Relaxed structures from a DFT study of Ru on Hf's site at the I2 stacking fault on (0001) in Hf (P63/mmc)

They can include metastable forms and reference structures, such as a clean host or a free molecule. Learned potentials proposed many of the starting structures, and made any amorphous part.

A guest at one site (Hf119Ru), relaxed in r2SCAN:
120
Lattice="9.5955 -5.54 0 0 11.08 0 -1.5993 -0.9233 25.3368" pbc="T T T"
Hf 6.398 -3.691 2.481
Hf 1.602 -0.929 2.481
Hf 4.79 -0.921 2.488
Hf 7.988 -0.928 2.502
Hf 3.187 1.84 2.495
Hf 6.393 1.837 2.48
Hf -0.003 1.852 2.481
Hf 1.598 4.609 2.488
Hf 4.788 4.617 2.48
Hf 7.988 4.612 2.477
Hf 0.003 7.386 2.481
Hf 3.19 7.382 2.502
Hf 4.799 -2.772 5.007
Hf 8 -2.791 5.021
Hf 0.013 0.007 4.98
Hf 3.189 -0.015 5.026
Hf 6.381 -0.009 5.019
Hf 7.986 2.735 4.977
Hf 1.581 2.769 5.026
Hf 4.804 2.773 5
Hf -0.001 5.542 5.007
Hf 3.182 5.53 5.019
Hf 6.362 5.549 4.977
Hf 1.583 8.324 5.021
Hf 7.965 4.599 7.432
Hf 6.389 -3.69 7.545
Hf 6.39 1.839 7.55
Hf 3.225 1.862 7.527
Hf 4.787 4.614 7.55
Hf -0.001 7.378 7.545
Hf 1.536 -0.882 7.602
Hf 4.795 -0.942 7.564
Hf 8.006 -0.922 7.559
Hf 0.004 1.771 7.602
Hf 1.582 4.623 7.564
Hf 3.205 7.395 7.559
Ru -0.332 -0.192 9.525
Hf 4.851 -2.772 10.103
Hf 8.017 -2.705 10.091
Hf 3.222 -0.003 10.066
Hf 6.411 0.013 10.096
Hf 1.608 2.792 10.066
Hf 4.791 2.766 10.087
Hf 8.031 2.825 10.053
Hf 3.216 5.545 10.096
Hf 6.462 5.543 10.053
Hf 0.025 5.587 10.103
Hf 1.666 8.295 10.091
Hf 7.999 -4.595 12.626
Hf 1.594 0.92 12.599
Hf 4.772 0.912 12.637
Hf 8.004 0.966 12.638
Hf 3.176 3.677 12.637
Hf 6.376 3.681 12.641
Hf 4.838 6.448 12.638
Hf 0.02 9.225 12.626
Hf 3.249 -1.864 12.661
Hf 6.434 -1.843 12.654
Hf 0.011 3.745 12.661
Hf 1.621 6.493 12.654
Hf 1.599 -0.914 15.139
Hf 0.008 1.842 15.139
Hf 8.005 4.621 15.126
Hf 6.421 -3.701 15.164
Hf 4.81 -0.916 15.194
Hf 8.008 -0.909 15.191
Hf 3.178 1.835 15.156
Hf 6.396 1.848 15.184
Hf 1.611 4.623 15.194
Hf 4.799 4.615 15.184
Hf 0.006 7.411 15.164
Hf 3.216 7.39 15.191
Hf 8.007 -4.616 17.715
Hf 3.198 -1.839 17.716
Hf 6.401 -1.845 17.717
Hf 1.602 0.925 17.711
Hf 4.803 0.93 17.715
Hf 8.003 0.928 17.714
Hf 0.007 3.689 17.716
Hf 3.207 3.695 17.715
Hf 6.41 3.701 17.713
Hf 1.603 6.466 17.717
Hf 4.804 6.467 17.714
Hf 0.006 9.242 17.715
Hf 6.399 -3.694 20.234
Hf 1.601 -0.922 20.233
Hf 4.799 -0.922 20.237
Hf 7.999 -0.923 20.234
Hf 0.002 1.847 20.233
Hf 3.199 1.847 20.233
Hf 6.397 1.848 20.235
Hf 1.601 4.617 20.237
Hf 4.799 4.617 20.235
Hf 8 4.619 20.231
Hf 0.001 7.389 20.234
Hf 3.2 7.389 20.234
Hf 7.996 -4.616 22.769
Hf 3.2 -1.848 22.77
Hf 6.399 -1.845 22.768
Hf 1.601 0.924 22.765
Hf 4.797 0.924 22.769
Hf 7.998 0.921 22.768
Hf 0 3.695 22.77
Hf 3.199 3.692 22.769
Hf 6.399 3.695 22.763
Hf 1.602 6.464 22.768
Hf 4.797 6.466 22.768
Hf 0 9.233 22.769
Hf 6.393 -3.69 25.289
Hf 1.598 -0.919 25.29
Hf 4.799 -0.931 25.293
Hf 7.989 -0.929 25.293
Hf 0.003 1.844 25.29
Hf 3.191 1.843 25.292
Hf 6.394 1.848 25.284
Hf 1.593 4.621 25.293
Hf 4.797 4.614 25.284
Hf 7.992 4.614 25.292
Hf 0.001 7.381 25.289
Hf 3.19 7.383 25.293

A guest at one site (Hf119Ru), relaxed in r2SCAN:
120
Lattice="9.5955 -5.54 0 0 11.08 0 -1.5993 -0.9233 25.3368" pbc="T T T"
Hf 6.402 -3.688 2.493
Hf 1.618 -0.908 2.502
Hf 4.797 -0.92 2.49
Hf 8.006 -0.918 2.477
Hf 0.022 1.856 2.502
Hf 6.39 1.864 2.501
Hf 1.602 4.615 2.49
Hf 4.809 4.602 2.501
Hf 8.015 4.627 2.487
Hf 0.007 7.388 2.493
Hf 3.208 7.393 2.477
Hf 3.225 1.862 2.551
Hf 4.797 -2.753 5.007
Hf 8.009 -2.769 5
Hf -0.001 0 5.01
Hf 6.422 -0.014 4.983
Hf 7.997 2.772 5.005
Hf 0.015 5.531 5.007
Hf 6.399 5.54 5.005
Hf 3.199 5.568 4.983
Hf 1.606 8.321 5
Hf 3.225 0.045 5.059
Hf 4.757 2.747 5.088
Hf 1.652 2.771 5.059
Hf 6.385 -3.674 7.53
Hf 1.561 -0.926 7.525
Hf 4.838 -0.872 7.533
Hf 8.021 -0.93 7.538
Hf -0.021 1.815 7.525
Hf 6.403 1.792 7.515
Hf 1.664 4.626 7.533
Hf 4.753 4.649 7.515
Hf 7.96 4.596 7.529
Hf 0.011 7.367 7.53
Hf 3.205 7.411 7.538
Ru 2.597 1.499 7.618
Hf 3.202 0.008 10.003
Hf 4.757 2.746 9.951
Hf 1.608 2.769 10.003
Hf 4.805 -2.751 10.071
Hf 8.005 -2.78 10.075
Hf -0.003 -0.002 10.054
Hf 6.435 -0.01 10.083
Hf 7.985 2.753 10.053
Hf 0.02 5.537 10.071
Hf 6.377 5.539 10.053
Hf 3.208 5.578 10.083
Hf 1.595 8.322 10.075
Hf 7.996 -4.623 12.629
Hf 3.204 -1.83 12.612
Hf 6.402 -1.848 12.647
Hf 1.61 0.93 12.587
Hf 4.792 0.933 12.584
Hf 8.013 0.931 12.64
Hf 0.017 3.69 12.612
Hf 3.204 3.684 12.584
Hf 6.373 3.679 12.577
Hf 1.601 6.469 12.647
Hf 4.812 6.474 12.64
Hf -0.006 9.236 12.629
Hf 6.405 -3.692 15.184
Hf 1.598 -0.919 15.164
Hf 4.8 -0.913 15.167
Hf 8.009 -0.922 15.177
Hf 0.003 1.843 15.164
Hf 3.201 1.848 15.151
Hf 6.393 1.85 15.162
Hf 1.609 4.613 15.167
Hf 4.799 4.612 15.162
Hf 7.985 4.61 15.164
Hf 0.005 7.393 15.184
Hf 3.206 7.397 15.177
Hf 8.004 -4.616 17.711
Hf 3.204 -1.843 17.708
Hf 6.402 -1.841 17.714
Hf 1.608 0.928 17.705
Hf 4.802 0.929 17.707
Hf 7.999 0.927 17.714
Hf 0.006 3.696 17.708
Hf 3.206 3.694 17.707
Hf 6.403 3.697 17.704
Hf 1.606 6.465 17.714
Hf 4.803 6.464 17.714
Hf 0.005 9.24 17.711
Hf 6.403 -3.69 20.237
Hf 1.603 -0.919 20.233
Hf 4.803 -0.919 20.234
Hf 8.001 -0.921 20.237
Hf 0.006 1.848 20.233
Hf 3.202 1.849 20.236
Hf 6.401 1.85 20.234
Hf 1.606 4.619 20.234
Hf 4.802 4.618 20.234
Hf 7.999 4.618 20.235
Hf 0.005 7.39 20.237
Hf 3.203 7.39 20.237
Hf 8.005 -4.611 22.771
Hf 3.204 -1.84 22.77
Hf 6.402 -1.844 22.771
Hf 1.606 0.927 22.779
Hf 4.805 0.928 22.771
Hf 8.003 0.93 22.771
Hf 0.008 3.695 22.77
Hf 3.207 3.697 22.771
Hf 6.405 3.698 22.77
Hf 1.604 6.466 22.771
Hf 4.807 6.465 22.771
Hf 0.009 9.238 22.771
Hf 3.208 -3.688 25.291
Hf 6.407 -3.695 25.298
Hf -1.59 -0.918 25.294
Hf 1.603 -0.918 25.298
Hf 4.801 -0.917 25.293
Hf 0.007 1.848 25.298
Hf 3.201 1.848 25.304
Hf 6.4 1.848 25.296
Hf -1.59 4.622 25.291
Hf 1.607 4.617 25.293
Hf 4.8 4.619 25.296
Hf 0.003 7.396 25.298

A guest at one site (Hf119Ru), relaxed in r2SCAN:
120
Lattice="9.5955 -5.54 0 0 11.08 0 -1.5993 -0.9233 25.3368" pbc="T T T"
Hf 6.393 -3.696 2.457
Hf 1.569 -0.884 2.468
Hf 4.827 -0.892 2.462
Hf 8.019 -0.934 2.466
Hf 0.019 1.8 2.468
Hf 6.365 1.804 2.468
Hf 1.641 4.626 2.462
Hf 4.745 4.611 2.468
Hf 7.972 4.602 2.466
Hf -0.005 7.384 2.457
Hf 3.201 7.412 2.466
Ru 3.256 1.88 3.059
Hf 3.198 0.021 4.938
Hf 1.618 2.759 4.938
Hf 4.804 -2.762 4.973
Hf 7.997 -2.779 4.968
Hf -0.029 -0.017 4.983
Hf 6.418 -0.013 4.978
Hf 4.796 2.769 4.978
Hf 7.993 2.757 4.971
Hf 0.01 5.541 4.973
Hf 6.384 5.544 4.971
Hf 3.198 5.565 4.978
Hf 1.591 8.315 4.968
Hf 6.401 -3.693 7.508
Hf 1.601 -0.926 7.515
Hf 4.798 -0.92 7.516
Hf 8.001 -0.927 7.512
Hf -0.001 1.85 7.515
Hf 3.193 1.844 7.546
Hf 6.409 1.843 7.524
Hf 1.603 4.616 7.516
Hf 4.8 4.629 7.524
Hf 7.986 4.611 7.513
Hf 0.003 7.39 7.508
Hf 3.198 7.392 7.512
Hf 4.795 -2.769 10.059
Hf 7.999 -2.769 10.061
Hf 0.003 0.002 10.056
Hf 3.197 -0.005 10.058
Hf 6.394 -0.001 10.06
Hf 1.595 2.771 10.058
Hf 4.802 2.772 10.06
Hf 7.993 2.771 10.063
Hf -0.001 5.537 10.059
Hf 3.197 5.538 10.06
Hf 6.396 5.537 10.063
Hf 1.602 8.312 10.061
Hf 7.997 -4.616 12.632
Hf 3.199 -1.849 12.631
Hf 6.397 -1.848 12.631
Hf 1.599 0.923 12.631
Hf 4.799 0.924 12.633
Hf 7.997 0.923 12.633
Hf -0.002 3.695 12.631
Hf 3.199 3.694 12.633
Hf 6.399 3.695 12.632
Hf 1.598 6.464 12.631
Hf 4.798 6.464 12.633
Hf 0.001 9.234 12.632
Hf 6.396 -3.695 15.179
Hf 1.598 -0.924 15.179
Hf 4.797 -0.924 15.178
Hf 7.995 -0.924 15.179
Hf -0.002 1.846 15.179
Hf 3.198 1.846 15.18
Hf 6.395 1.845 15.18
Hf 1.598 4.616 15.178
Hf 4.796 4.616 15.18
Hf 7.996 4.616 15.178
Hf -0.002 7.387 15.179
Hf 3.197 7.386 15.179
Hf 7.998 -4.617 17.72
Hf 3.198 -1.846 17.72
Hf 6.398 -1.846 17.716
Hf 1.6 0.924 17.722
Hf 4.797 0.924 17.721
Hf 7.997 0.923 17.722
Hf 0 3.693 17.72
Hf 3.199 3.692 17.721
Hf 6.399 3.694 17.717
Hf 1.6 6.464 17.716
Hf 4.797 6.464 17.722
Hf 0.001 9.234 17.72
Hf 6.398 -3.695 20.241
Hf 1.598 -0.915 20.242
Hf 4.798 -0.925 20.236
Hf 7.996 -0.926 20.242
Hf 0.007 1.841 20.242
Hf 3.188 1.841 20.242
Hf 6.394 1.846 20.241
Hf 1.598 4.617 20.236
Hf 4.796 4.614 20.241
Hf 7.994 4.615 20.239
Hf -0.001 7.388 20.241
Hf 3.196 7.388 20.242
Hf 8.009 -4.606 22.774
Hf 3.183 -1.837 22.773
Hf 6.396 -1.847 22.763
Hf 1.596 0.922 22.844
Hf 4.786 0.933 22.77
Hf 7.997 0.924 22.775
Hf 0 3.675 22.773
Hf 3.201 3.679 22.77
Hf 6.398 3.694 22.765
Hf 1.598 6.462 22.763
Hf 4.799 6.463 22.775
Hf 0.016 9.239 22.774
Hf 3.2 -3.675 25.281
Hf 6.412 -3.707 25.287
Hf 1.597 -0.894 25.323
Hf 4.817 -0.934 25.263
Hf 0.024 1.83 25.323
Hf 3.173 1.832 25.312
Hf 6.379 1.833 25.285
Hf -1.582 4.609 25.281
Hf 1.599 4.638 25.263
Hf 4.777 4.608 25.285
Hf 7.976 4.605 25.266
Hf -0.004 7.407 25.287

A guest at one site (Hf119Ru), relaxed in r2SCAN:
120
Lattice="9.5955 -5.54 0 0 11.08 0 -1.5993 -0.9233 25.3368" pbc="T T T"
Hf 1.549 -0.923 2.415
Hf -0.025 1.803 2.415
Hf 8.044 4.644 2.391
Hf 6.377 -3.682 2.485
Hf 4.787 -0.921 2.469
Hf 7.999 -0.944 2.467
Hf 3.195 1.845 2.457
Hf 6.403 1.851 2.453
Hf 1.595 4.606 2.469
Hf 4.804 4.619 2.453
Hf -0.001 7.364 2.485
Hf 3.182 7.4 2.467
Hf -0.023 -0.013 4.918
Hf 4.791 -2.773 4.991
Hf 7.997 -2.774 4.981
Hf 3.179 -0.009 4.968
Hf 6.393 -0.002 4.974
Hf 1.581 2.758 4.968
Hf 4.781 2.761 4.974
Hf 7.986 2.783 4.967
Hf -0.006 5.536 4.991
Hf 3.195 5.538 4.974
Hf 6.404 5.524 4.967
Hf 1.597 8.313 4.981
Hf 6.394 -3.699 7.52
Hf 1.597 -0.925 7.517
Hf 4.791 -0.921 7.515
Hf 7.989 -0.927 7.521
Hf -0.002 1.845 7.517
Hf 3.191 1.842 7.517
Hf 6.396 1.846 7.513
Hf 1.598 4.609 7.515
Hf 4.796 4.616 7.513
Hf 7.994 4.615 7.509
Hf -0.006 7.387 7.52
Hf 3.192 7.382 7.521
Hf 4.792 -2.773 10.068
Hf 7.99 -2.774 10.067
Hf -0.007 -0.004 10.053
Hf 3.191 -0.004 10.067
Hf 6.39 -0.003 10.067
Hf 1.592 2.766 10.067
Hf 4.791 2.766 10.065
Hf 7.989 2.766 10.066
Hf -0.006 5.537 10.068
Hf 3.193 5.535 10.067
Hf 6.39 5.536 10.066
Hf 1.593 8.307 10.067
Hf 7.99 -4.622 12.636
Hf 3.194 -1.851 12.641
Hf 6.39 -1.849 12.64
Hf 1.593 0.92 12.639
Hf 4.791 0.92 12.639
Hf 7.99 0.92 12.637
Hf -0.006 3.691 12.641
Hf 3.193 3.689 12.639
Hf 6.39 3.689 12.641
Hf 1.593 6.458 12.64
Hf 4.791 6.46 12.637
Hf -0.008 9.23 12.636
Hf 6.391 -3.7 15.189
Hf 1.589 -0.929 15.19
Hf 4.789 -0.925 15.191
Hf 7.991 -0.925 15.188
Hf -0.01 1.841 15.19
Hf 3.191 1.842 15.189
Hf 6.389 1.84 15.189
Hf 1.593 4.61 15.191
Hf 4.788 4.613 15.189
Hf 7.989 4.613 15.197
Hf -0.009 7.385 15.189
Hf 3.194 7.383 15.188
Hf 7.993 -4.622 17.732
Hf 6.389 -1.851 17.725
Hf 3.191 -1.846 17.733
Hf 1.592 0.919 17.73
Hf 4.795 0.922 17.734
Hf 7.989 0.923 17.727
Hf -0.003 3.686 17.733
Hf 3.196 3.691 17.734
Hf 6.395 3.692 17.737
Hf 1.592 6.459 17.725
Hf 4.794 6.457 17.727
Hf -0.006 9.233 17.732
Hf 6.397 -3.697 20.248
Hf 7.991 -0.928 20.239
Hf -0.003 7.389 20.248
Hf 3.192 7.384 20.239
Hf 1.58 -0.932 20.261
Hf 4.795 -0.925 20.256
Hf -0.017 1.834 20.261
Hf 3.182 1.837 20.257
Hf 6.388 1.861 20.26
Hf 1.597 4.615 20.256
Hf 4.805 4.602 20.26
Hf 7.971 4.602 20.31
Hf 7.97 -4.663 22.825
Hf 6.399 -1.868 22.773
Hf 3.186 -1.844 22.771
Hf 1.593 0.92 22.783
Hf 4.804 0.927 22.787
Hf 7.996 0.9 22.753
Hf -0.004 3.682 22.771
Hf 3.205 3.697 22.787
Hf 6.445 3.721 22.849
Hf 1.582 6.476 22.773
Hf 4.778 6.475 22.753
Hf -0.053 9.234 22.825
Hf 6.37 -3.744 25.284
Hf 1.633 -0.89 25.285
Hf 4.812 -0.944 25.285
Hf 7.988 -0.935 25.283
Ru -0.973 -0.562 25.279
Hf 6.452 1.849 25.283
Hf 0.046 1.859 25.285
Hf 3.22 1.859 25.283
Hf 1.589 4.64 25.285
Hf 4.827 4.663 25.283
Hf -0.058 7.389 25.284
Hf 3.184 7.386 25.283

A guest at one site (Hf119Ru), relaxed in r2SCAN:
120
Lattice="9.5955 -5.54 0 0 11.08 0 -1.5993 -0.9233 25.3368" pbc="T T T"
Hf 6.398 -3.682 2.477
Hf 1.593 -0.912 2.48
Hf 4.799 -0.913 2.484
Hf 7.998 -0.916 2.487
Hf 0 1.848 2.485
Hf 3.198 1.858 2.477
Hf 6.401 1.858 2.488
Hf 1.597 4.624 2.486
Hf 4.797 4.627 2.483
Hf 8.003 4.628 2.481
Hf 0 7.397 2.484
Hf 3.195 7.398 2.489
Hf 4.794 -2.761 4.996
Hf 8.007 -2.762 5.012
Hf 3.191 0.008 4.997
Hf 6.401 0.014 5.009
Hf 1.586 2.778 5.013
Hf 4.8 2.779 4.997
Hf 7.994 2.799 5.017
Hf 6.402 5.548 4.996
Hf -0.001 5.558 5.005
Hf 3.193 5.554 5.01
Hf 1.599 8.339 5.017
Hf -0.001 0.018 5.076
Hf 6.373 -3.668 7.505
Hf 1.594 -0.873 7.547
Hf 4.796 -0.903 7.526
Hf 8.004 -0.918 7.54
Hf 3.224 1.872 7.506
Hf 1.592 4.622 7.541
Hf 4.801 4.636 7.526
Hf 8.002 4.667 7.548
Hf 0.001 7.398 7.538
Hf -0.001 1.824 7.56
Hf 6.418 1.877 7.552
Hf 3.178 7.417 7.551
Hf 3.25 0.036 10.037
Hf 6.343 5.577 10.035
Hf 4.79 -2.732 10.071
Hf 7.984 -2.75 10.057
Hf 6.398 0.014 10.07
Hf 1.608 2.789 10.058
Hf 4.803 2.809 10.071
Hf 8.021 2.847 10.096
Hf -0.002 5.533 10.09
Hf 3.195 5.553 10.07
Hf 1.572 8.384 10.097
Ru 0.002 -0.467 10.59
Hf 8.042 -4.673 12.551
Hf 3.205 -1.859 12.63
Hf 6.418 -1.875 12.612
Hf 1.556 0.871 12.553
Hf 4.769 0.895 12.615
Hf 7.989 0.905 12.635
Hf 3.177 3.665 12.613
Hf 6.389 3.681 12.631
Hf 1.606 6.445 12.635
Hf 4.826 6.435 12.614
Hf 0 3.7 12.657
Hf 0 9.169 12.721
Hf 6.417 -3.706 15.149
Hf -0.001 1.807 15.148
Hf 1.621 -0.916 15.175
Hf 4.807 -0.944 15.174
Hf 7.98 -0.934 15.184
Hf 3.176 1.834 15.15
Hf 6.403 1.841 15.176
Hf 1.613 4.607 15.185
Hf 4.786 4.596 15.173
Hf 7.971 4.623 15.174
Hf -0.001 7.33 15.211
Hf 3.189 7.381 15.176
Hf 7.998 -4.621 17.708
Hf 3.2 -1.855 17.717
Hf 6.394 -1.861 17.717
Hf 1.598 0.919 17.708
Hf 4.796 0.915 17.699
Hf 7.989 0.91 17.722
Hf 0 3.683 17.707
Hf 3.202 3.68 17.717
Hf 6.397 3.685 17.717
Hf 1.606 6.451 17.723
Hf 4.8 6.455 17.698
Hf 0 9.226 17.704
Hf 6.392 -3.702 20.23
Hf 1.594 -0.93 20.232
Hf 4.798 -0.924 20.236
Hf 7.998 -0.935 20.235
Hf -0.001 1.844 20.23
Hf 3.2 1.837 20.23
Hf 6.389 1.84 20.236
Hf 1.594 4.607 20.237
Hf 4.795 4.616 20.234
Hf 7.999 4.61 20.232
Hf -0.001 7.386 20.237
Hf 3.203 7.38 20.235
Hf 7.996 -4.616 22.765
Hf 3.199 -1.845 22.765
Hf 6.396 -1.847 22.766
Hf 1.599 0.924 22.762
Hf 4.798 0.923 22.769
Hf 7.996 0.923 22.764
Hf 0 3.693 22.769
Hf 3.199 3.694 22.765
Hf 6.398 3.694 22.765
Hf 1.599 6.463 22.767
Hf 4.798 6.463 22.766
Hf 0 9.234 22.768
Hf 7.994 -6.458 25.294
Hf 3.195 -3.689 25.287
Hf 6.398 -3.688 25.29
Hf 1.599 -0.918 25.289
Hf 4.798 -0.921 25.293
Hf 7.994 -0.918 25.289
Hf -0.001 1.85 25.291
Hf 3.197 1.851 25.286
Hf 6.398 1.852 25.291
Hf 1.599 4.622 25.293
Hf 4.797 4.619 25.289
Hf -0.002 7.39 25.291

A guest at one site (Hf119Ru), relaxed in r2SCAN:
120
Lattice="9.5955 -5.54 0 0 11.08 0 -1.5993 -0.9233 25.3368" pbc="T T T"
Hf 6.4 -3.689 2.493
Hf 1.618 -0.915 2.501
Hf 4.78 -0.915 2.501
Hf 7.998 -0.924 2.477
Hf 3.199 1.825 2.55
Hf 0.003 1.856 2.49
Hf 6.395 1.856 2.489
Hf 1.604 4.603 2.501
Hf 4.795 4.603 2.502
Hf 7.997 4.616 2.477
Hf -0.001 7.391 2.493
Hf 3.199 7.376 2.487
Hf 4.796 -2.764 5.005
Hf 8.011 -2.77 5.007
Hf -0.025 -0.006 4.982
Hf 6.42 -0.006 4.983
Hf 7.979 2.77 5.007
Hf 0.005 5.536 4.999
Hf 3.197 5.548 5.01
Hf 6.39 5.536 5
Hf 1.599 8.317 5.005
Hf 3.197 0.054 5.087
Hf 1.623 2.731 5.057
Hf 4.771 2.73 5.059
Hf 6.419 -3.684 7.53
Hf 1.549 -0.891 7.516
Hf 4.849 -0.892 7.515
Hf 8.014 -0.931 7.538
Hf 0.025 1.796 7.533
Hf 6.372 1.796 7.534
Hf 7.979 4.609 7.537
Hf 1.616 4.66 7.524
Hf 4.781 4.659 7.525
Hf -0.022 7.397 7.53
Hf 3.198 7.438 7.529
Ru 3.196 2.551 7.62
Hf 3.198 0.054 9.951
Hf 1.605 2.77 10.002
Hf 4.791 2.769 10.003
Hf 8.006 -2.779 10.069
Hf 4.807 -2.746 10.054
Hf -0.029 -0.021 10.082
Hf 6.423 -0.022 10.084
Hf 7.982 2.761 10.07
Hf 0.012 5.545 10.074
Hf 6.382 5.543 10.074
Hf 3.197 5.551 10.053
Hf 1.587 8.333 10.054
Hf 7.991 -4.614 12.645
Hf 6.399 -1.856 12.64
Hf 3.198 -1.811 12.576
Hf 1.611 0.932 12.583
Hf 4.787 0.932 12.585
Hf 8.001 0.927 12.646
Hf 0.011 3.687 12.612
Hf 3.198 3.689 12.587
Hf 6.385 3.688 12.613
Hf 1.604 6.475 12.63
Hf 4.793 6.474 12.631
Hf -0.003 9.223 12.639
Hf 6.394 -3.696 15.183
Hf 1.603 -0.916 15.162
Hf 4.791 -0.916 15.162
Hf 8.001 -0.928 15.178
Hf 0.006 1.845 15.165
Hf 6.388 1.846 15.167
Hf 3.198 1.85 15.151
Hf 1.603 4.62 15.163
Hf 4.791 4.621 15.164
Hf 7.989 4.612 15.177
Hf 0.001 7.385 15.184
Hf 3.198 7.405 15.165
Hf 7.998 -4.613 17.714
Hf 3.198 -1.843 17.705
Hf 6.395 -1.843 17.712
Hf 1.601 0.925 17.705
Hf 4.797 0.926 17.707
Hf 7.994 0.926 17.715
Hf 0.002 3.696 17.709
Hf 3.199 3.694 17.706
Hf 6.396 3.695 17.708
Hf 1.602 6.464 17.709
Hf 4.796 6.465 17.712
Hf 0.003 9.238 17.713
Hf 6.395 -3.692 20.238
Hf 1.599 -0.921 20.237
Hf 4.797 -0.922 20.233
Hf 7.996 -0.924 20.236
Hf 0.002 1.847 20.233
Hf 3.196 1.848 20.232
Hf 6.395 1.848 20.236
Hf 1.599 4.619 20.234
Hf 4.796 4.617 20.234
Hf 7.994 4.617 20.235
Hf 0 7.387 20.236
Hf 3.197 7.389 20.234
Hf 8 -4.615 22.77
Hf 3.199 -1.846 22.77
Hf 6.397 -1.842 22.77
Hf 1.6 0.925 22.777
Hf 4.795 0.926 22.77
Hf 7.999 0.923 22.771
Hf 0 3.692 22.77
Hf 3.2 3.692 22.77
Hf 6.398 3.698 22.769
Hf 1.6 6.465 22.77
Hf 4.795 6.463 22.771
Hf 0 9.234 22.772
Hf 3.199 -3.689 25.297
Hf 6.396 -3.697 25.29
Hf -1.596 -0.922 25.294
Hf 1.599 -0.919 25.303
Hf 4.793 -0.922 25.293
Hf 0.002 1.847 25.297
Hf 3.194 1.848 25.299
Hf 6.396 1.843 25.29
Hf -1.593 4.616 25.297
Hf 1.599 4.613 25.293
Hf 4.79 4.616 25.297
Hf -0.002 7.391 25.297

A guest at one site (Hf119Ru), relaxed in r2SCAN:
120
Lattice="9.5955 -5.54 0 0 11.08 0 -1.5993 -0.9233 25.3368" pbc="T T T"
Hf 3.197 0.056 0.025
Hf 1.624 2.733 0.006
Hf 4.772 2.731 0.007
Hf 6.422 -3.681 2.474
Hf 1.573 -0.867 2.474
Hf 4.825 -0.867 2.473
Hf 8.005 -0.926 2.473
Hf 0.029 1.806 2.476
Hf 6.37 1.806 2.476
Ru 3.197 2.573 2.506
Hf 7.989 4.614 2.473
Hf 1.613 4.673 2.472
Hf 4.785 4.672 2.471
Hf -0.023 7.399 2.473
Hf 3.199 7.423 2.471
Hf 3.198 0.062 4.905
Hf 1.626 2.736 4.931
Hf 4.768 2.736 4.929
Hf 4.795 -2.758 4.971
Hf 8.012 -2.771 4.984
Hf -0.022 -0.008 5.002
Hf 6.416 -0.009 5.003
Hf 7.977 2.769 4.984
Hf 0.006 5.538 4.986
Hf 3.197 5.54 4.971
Hf 6.388 5.537 4.986
Hf 1.599 8.321 4.97
Hf 6.398 -3.686 7.509
Hf 1.618 -0.914 7.5
Hf 4.779 -0.914 7.502
Hf 7.998 -0.921 7.524
Hf 3.198 1.827 7.453
Hf 0.001 1.855 7.516
Hf 6.396 1.855 7.515
Hf 1.602 4.608 7.503
Hf 4.796 4.608 7.502
Hf 7.994 4.618 7.524
Hf -0.001 7.394 7.509
Hf 3.199 7.376 7.506
Hf 4.797 -2.766 10.056
Hf 7.992 -2.769 10.064
Hf 0 -0.002 10.061
Hf 3.197 0.004 10.051
Hf 6.396 -0.002 10.061
Hf 1.597 2.774 10.059
Hf 4.798 2.774 10.058
Hf 7.998 2.771 10.065
Hf 0.001 5.542 10.057
Hf 3.198 5.543 10.058
Hf 6.393 5.542 10.057
Hf 1.598 8.314 10.055
Hf 7.997 -4.615 12.632
Hf 3.197 -1.841 12.629
Hf 6.395 -1.844 12.631
Hf 1.6 0.926 12.628
Hf 4.798 0.927 12.628
Hf 7.995 0.925 12.633
Hf 0.003 3.695 12.63
Hf 3.199 3.697 12.627
Hf 6.394 3.695 12.63
Hf 1.599 6.466 12.628
Hf 4.798 6.467 12.63
Hf 0.002 9.236 12.632
Hf 6.396 -3.692 15.182
Hf 1.598 -0.921 15.182
Hf 4.796 -0.922 15.179
Hf 7.995 -0.923 15.182
Hf -0.001 1.848 15.18
Hf 3.197 1.85 15.177
Hf 6.395 1.848 15.181
Hf 1.598 4.62 15.18
Hf 4.796 4.619 15.181
Hf 7.995 4.617 15.181
Hf 0 7.388 15.182
Hf 3.197 7.389 15.18
Hf 7.999 -4.614 17.723
Hf 3.199 -1.845 17.724
Hf 6.397 -1.842 17.721
Hf 1.601 0.926 17.731
Hf 4.796 0.927 17.723
Hf 7.999 0.925 17.724
Hf 0 3.694 17.724
Hf 3.2 3.695 17.724
Hf 6.398 3.698 17.722
Hf 1.6 6.466 17.723
Hf 4.795 6.466 17.724
Hf 0 9.235 17.724
Hf 6.396 -3.694 20.243
Hf 4.794 -0.921 20.243
Hf 8 -0.922 20.249
Hf 0.002 1.849 20.248
Hf 3.195 1.849 20.248
Hf 6.397 1.846 20.243
Hf 1.598 4.616 20.246
Hf 4.792 4.618 20.249
Hf 7.998 4.618 20.245
Hf 0 7.392 20.25
Hf 1.598 -0.917 20.253
Hf 3.197 7.392 20.25
Hf 8.002 -4.606 22.775
Hf 3.182 -1.837 22.787
Hf 6.398 -1.843 22.766
Hf 1.599 0.905 22.838
Hf 4.794 0.934 22.775
Hf 7.998 0.929 22.783
Hf 0.003 3.68 22.788
Hf 3.198 3.681 22.789
Hf 6.398 3.697 22.766
Hf 1.6 6.456 22.781
Hf 4.798 6.469 22.783
Hf 0.018 9.242 22.787
Hf 3.199 -3.677 25.303
Hf 6.417 -3.695 25.291
Hf 4.816 -0.926 25.27
Hf 6.375 1.845 25.291
Hf -1.59 4.614 25.288
Hf 1.598 4.62 25.298
Hf 4.788 4.615 25.289
Hf 7.977 4.613 25.271
Hf -0.001 7.403 25.303
